Simulation summary

Calculations on ScPdAu6 (C2/m) with r²SCAN yield a ⟨q_Bader⟩(Sc) of 1.74 e, a ⟨q_Bader⟩(Pd) of 0.05 e and a ⟨q_Bader⟩(Au) of -0.30 e.

Calculations on Sb4SiTe7 (P-3m1, No. 164) with r2SCAN+rVV10 yield a ⟨q_Bader⟩(Sb) of 0.58 e, a ⟨q_Bader⟩(Si) of 0.44 e and a ⟨q_Bader⟩(Te) of -0.40 e.

Calculations on InTe (indium monotelluride) (P63/mmc, No. 194) with r2SCAN+rVV10 yield a ⟨q_Bader⟩(In) of 0.67 e and a ⟨q_Bader⟩(Te) of -0.67 e.

With r²SCAN, we obtain for RbRh(SeO4)2 (R-3, No. 148) a ⟨q_Bader⟩(Rb) of 0.91 e, a ⟨q_Bader⟩(Rh) of 1.55 e, a ⟨q_Bader⟩(Se) of 2.91 e and a ⟨q_Bader⟩(O) of -1.03 e.

Calculations on Mg2PdAu8 (C2/m, No. 12) with r²SCAN yield a ⟨q_Bader⟩(Mg) of 1.65 e, a ⟨q_Bader⟩(Pd) of -0.34 e and a ⟨q_Bader⟩(Au) of -0.37 e.

Calculations on MoCr2Pt8 (C2/m, No. 12) with r²SCAN yield a ⟨q_Bader⟩(Mo) of 1.30 e, a ⟨q_Bader⟩(Cr) of 1.10 e and a ⟨q_Bader⟩(Pt) of -0.44 e.

Calculations on Sc3PtGa3 (C2/m, No. 12) with r²SCAN yield a ⟨q_Bader⟩(Sc) of 1.57 e, a ⟨q_Bader⟩(Pt) of -1.88 e and a ⟨q_Bader⟩(Ga) of -0.94 e.

Calculations on Ga2BiP (I-42d, No. 122) with r2SCAN+rVV10 yield a ⟨q_Bader⟩(Ga) of 0.60 e, a ⟨q_Bader⟩(Bi) of -0.32 e and a ⟨q_Bader⟩(P) of -0.87 e.

Calculations on Nd(OH)2Cl (neodymium hydroxychloride) (P21/m, No. 11) with r²SCAN yield a ⟨q_Bader⟩(Nd) of 2.27 e, a ⟨q_Bader⟩(O) of -1.32 e, a ⟨q_Bader⟩(H) of 0.57 e and a ⟨q_Bader⟩(Cl) of -0.78 e.

With r2SCAN+rVV10, we obtain for C4H6Cl2N2OV (P-1, No. 2) a ⟨q_Bader⟩(V) of 2.01 e, a ⟨q_Bader⟩(C) of 0.54 e, a ⟨q_Bader⟩(O) of -0.77 e, a ⟨q_Bader⟩(N) of -1.40 e, a ⟨q_Bader⟩(H) of 0.13 e and a ⟨q_Bader⟩(Cl) of -0.66 e.

Calculations on Mo3AlB4 (Pmmm) with r²SCAN yield a ⟨q_Bader⟩(Mo) of 0.44 e, a ⟨q_Bader⟩(Al) of 1.77 e and a ⟨q_Bader⟩(B) of -0.77 e.

With r2SCAN+rVV10, we obtain for C10H10Cl2N2Si (P-1, No. 2) a ⟨q_Bader⟩(N) of -1.51 e, a ⟨q_Bader⟩(H) of -0.04 e, a ⟨q_Bader⟩(Si) of 2.95 e, a ⟨q_Bader⟩(C) of 0.20 e and a ⟨q_Bader⟩(Cl) of -0.78 e.

Calculations on GdZnInSe3 (Cmcm, No. 63) with r2SCAN+rVV10 yield a ⟨q_Bader⟩(Gd) of 1.83 e, a ⟨q_Bader⟩(Zn) of 0.69 e, a ⟨q_Bader⟩(In) of 0.68 e and a ⟨q_Bader⟩(Se) of -1.07 e.

With r²SCAN, we obtain for KMo2S4 (P2, No. 3) a ⟨q_Bader⟩(K) of 0.84 e, a ⟨q_Bader⟩(Mo) of 1.33 e and a ⟨q_Bader⟩(S) of -0.87 e.

With r2SCAN+rVV10, we obtain for SrV2O2F8 (C2/m, No. 12) a ⟨q_Bader⟩(Sr) of 1.78 e, a ⟨q_Bader⟩(V) of 2.44 e, a ⟨q_Bader⟩(O) of -0.63 e and a ⟨q_Bader⟩(F) of -0.67 e.

With r²SCAN, we obtain for Rb3Ag2ZnF9 (P-3m1) a ⟨q_Bader⟩(Rb) of 0.91 e, a ⟨q_Bader⟩(Ag) of 1.21 e, a ⟨q_Bader⟩(Zn) of 1.54 e and a ⟨q_Bader⟩(F) of -0.74 e.